Computed values

Within r2SCAN+U, CrCu3F8 (space group C2) is found to have a net magnetic moment μ of 0.08 μB/atom.
Within r2SCAN, Ca2Pd3Y (space group Cmmm) is found to have a density of states at the Fermi level of 0.43 per eV per atom.
PtSn2Sr2 (space group C2/m) was studied in r2SCAN, where its wavelength of the dip in R(λ) equals 640 nm and its reflectance at the dip equals 42 %.
Within r2SCAN, Y4BiN3 (space group P63/mmc) is found to have a bare intraband plasma frequency ħω_p of 4.34 eV, a lowest principal unscreened plasma frequency of 2.05 eV, an energy of the lowest-lying plasmon of 12.93 eV, a LSPR quality factor −ε′/ε″ (λ = 633 nm) of 0.86, a percentage of solar radiation absorbed by an opaque slab of 47 % and a luminous transmittance T_lum for a 10 nm thin film of 70 %.
Ca3Pd2Sn7 (space group Cmmm) was studied in r2SCAN, where its bare intraband plasma frequency ħω_p equals 4.68 eV, its lowest principal unscreened plasma frequency equals 2.96 eV, its energy of the lowest-lying plasmon equals 12.47 eV, its LSPR quality factor −ε′/ε″ (λ = 633 nm) equals 0.33, its percentage of solar radiation absorbed by an opaque slab equals 36 % and its luminous transmittance T_lum for a 10 nm thin film equals 28 %.
HfPdSi (space group Pnma) was studied in r2SCAN, where its 11 component of the elastic stiffness tensor in Voigt notation equals 285 GPa, its 12 component of the elastic stiffness tensor in Voigt notation equals 133 GPa, its 13 component of the elastic stiffness tensor in Voigt notation equals 108 GPa, its 22 component of the elastic stiffness tensor in Voigt notation equals 274 GPa, its 23 component of the elastic stiffness tensor in Voigt notation equals 130 GPa and its 33 component of the elastic stiffness tensor in Voigt notation equals 332 GPa.
monoclinic O4Pr2SiTe was studied in r2SCAN, where its conduction-band effective mass along b equals 1.4 m_0, its conduction-band effective mass along c equals 1.4 m_0 and its conduction-band effective mass along the bc-plane normal equals 8.2 m_0.
Within r2SCAN, MgZr3 (space group I4/mmm) is found to have a bare plasma frequency ω_pl of 2.17 eV, a root-mean-square Fermi velocity of 2.38 ×10⁵ m/s, a ρλ of 27.6 ×10⁻¹⁶ Ω m², a minimum plasma frequency of 2.08 eV, a highest plasma frequency ω_p in any direction of 2.21 eV and a best-axis ρλ of 25.9 ×10⁻¹⁶ Ω m².
Ba3ZnMo2O9 (space group C2) was studied in r2SCAN+U, where its m_e* (DOS) equals 4.6 m_0, its conduction-band effective DOS at 300 K equals 2.5e+20 cm^-3, its spacing of the two lowest conduction bands in the spin channel of the CBM equals 0.44 eV, its effective hole mass equals 4.3 m_0, its density of states effective mass of holes equals 3.3 m_0 and its VB effective density of states at 300 K equals 1.5e+20 cm^-3.
Within HSE06, Br2Cd (space group R-3m) is found to have a calculated electronic band gap of 4.06 eV.
Within HSE06, Br6SnTlV (space group P312) is found to have a max abs(m) in V atomic spheres of 2.44 μ_B and a max abs(m) in Sn atomic spheres of 0.18 μ_B.
PtS2Y4 (space group Cmcm) was studied in r2SCAN, where its average partial charge on yttrium by Bader partitioning equals 1.58 e, its average partial charge on platinum by Bader partitioning equals -2.91 e and its average partial charge on sulfur by Bader partitioning equals -1.70 e.
Within r2SCAN, BaCoSi2 (space group Pmmn) is found to have a closest Co–Si contact distance of 2.32 Å and a closest Ba–Si contact distance of 3.29 Å.
Within r2SCAN, NiGeAs (space group Pmn21) is found to have an incompressibility of 122 GPa.
CCrRu2Sc (space group P4/mmm) was studied in r2SCAN, where its real permittivity ε′ at 633 nm equals 2.0 and its absorptive part ε_2 of the complex permittivity for 633 nm light equals 27.
Ga4LaZn (space group Cmcm) was studied in r2SCAN, where its Zn quadrupolar coupling magnitude equals 2.47 MHz and its maximum zinc nuclear quadrupole resonance (NQR) frequency equals 0.666 MHz.
Within r2SCAN+rVV10, Ge2La5Sb2 (space group Cmce) is found to have a density of states at the Fermi level of 0.74 per eV per atom.
Within r2SCAN, Ni3Cu2Al2 (space group C2/m) (remark: metallic, and in good metals electrons carry most of the heat) is found to have a Pugh ratio (K/G) of 2.71, a speed of sound (longitudinal) of 5.91 km s⁻¹, a shear sound velocity of 2.94 km s⁻¹, an average speed of sound of 3.30 km s⁻¹, a Debye temperature T_D of 434 K and a lower limit of lattice thermal conductivity of 1.3 W/m·K.
GdLiRhSb (space group F-43m) was studied in r2SCAN, where its m_e* (DOS) equals 1.5 m_0, its conduction-band effective DOS at 300 K equals 4.8e+19 cm^-3, its spacing of the two lowest conduction bands in the spin channel of the CBM equals 0.51 eV, its effective hole mass equals 0.34 m_0, its density of states effective mass of holes equals 1.6 m_0 and its VB effective density of states at 300 K equals 5.3e+19 cm^-3.
Within r2SCAN, Co2GeNi8 (space group C2/m) is found to have a V/N of 10.8 Å³ per atom.
AlAs3O9 (space group Cc) was studied in HSE06, where its calculated lowest direct bandgap equals 4.96 eV and its calculated electronic band gap E_g with SOC included equals 4.94 eV.
Sr2MnInTe5 (space group Cmc21) was studied in r2SCAN+rVV10, where its net magnetic moment μ equals 0.45 μB/atom.
Within r2SCAN+rVV10, CuInTe2 (space group R3m) is found to have a 11 component of the elastic stiffness tensor in Voigt notation of 80.2 GPa, a 12 component of the elastic stiffness tensor in Voigt notation of 39.4 GPa, a 13 component of the elastic stiffness tensor in Voigt notation of 29.0 GPa, a 33 component of the elastic stiffness tensor in Voigt notation of 93.8 GPa, a 44 component of the elastic stiffness tensor in Voigt notation of 15.3 GPa and a 14 component of the elastic stiffness tensor in Voigt notation of -5.6 GPa.
Ba2Zn3 (space group Cmce) was studied in r2SCAN, where its number of 5p electrons per barium atom in filled states equals 6.0, its occupied Ba 5p band center relative to the Fermi level equals -14.20 eV, its number of 3d electrons per zinc atom in filled states equals 10 and its occupied Zn 3d band center relative to the Fermi level equals -7.26 eV.
Within r2SCAN, ReTi2Zn (space group P4/mmm) is found to have a principal component of the electric field gradient at the titanium site of 0.42 ×10²¹ V/m², a Ti-site field-gradient asymmetry parameter of 0.00, a Ti quadrupolar coupling magnitude of 2.53 MHz, a maximum titanium nuclear quadrupole resonance (NQR) frequency of 0.542 MHz, a principal component of the electric field gradient at the rhenium site of 14.7 ×10²¹ V/m² and a Re-site field-gradient asymmetry parameter of 0.00.
Within r2SCAN+rVV10, Bi3La (space group Cmcm) is found to have a number of 5d electrons per lanthanum atom in filled states of 2.2, a number of 4f electrons per lanthanum atom in filled states of 0.2, an occupied La 4f band center relative to the Fermi level of -1.36 eV, a number of 6s electrons per bismuth atom in filled states of 1.8, an occupied Bi 6s band center relative to the Fermi level of -10.86 eV and a number of 6p electrons per bismuth atom in filled states of 3.2.
Within r2SCAN, Ba3F2O5Sc2 (space group I4/mmm) is found to have a hole effective mass m_h* in the (001) plane of 1.4 m_0.
Ge4La2Pt3Sn (space group P-4m2) was studied in r2SCAN, where its number of 5d electrons per lanthanum atom in filled states equals 2.2, its occupied La 5d band center relative to the Fermi level equals -2.88 eV, its number of 4f electrons per lanthanum atom in filled states equals 0.2, its occupied La 4f band center relative to the Fermi level equals -1.97 eV, its number of 5d electrons per platinum atom in filled states equals 8.9 and its occupied Pt 5d band center relative to the Fermi level equals -3.92 eV.
Within r2SCAN+rVV10, C6H12N4OS (space group P-1) is found to have a number of 2p electrons per carbon atom in filled states of 2.7, an occupied C 2p band center relative to the valence band maximum of -5.35 eV, a number of 1s electrons per hydrogen atom in filled states of 0.6, an occupied H 1s band center relative to the valence band maximum of -5.63 eV, a number of 2p electrons per oxygen atom in filled states of 4.5 and an occupied O 2p band center relative to the valence band maximum of -4.87 eV.
Within r2SCAN, BaZnO2 (space group R-3m) is found to have a band gap pressure coefficient of 19.9 meV/GPa, a calculated band gap volume deformation potential of -1.00 eV, a calculated direct band gap deformation potential ∂E_g,dir/∂ln V of -2.21 eV and an inverse volume compressibility of 50.2 GPa.
GaMg6O8 (space group Fm-3m) was studied in HSE06, where its calculated E_g (one spin channel) equals 6.71 eV.
Hf5MoN6 (space group C2/m) was studied in r2SCAN, where its small-sphere absorption in water over the 400–700 nm range equals 20 μm²/μm³ and its small-sphere absorption in water over the 700–1350 nm range equals 3.4 μm²/μm³.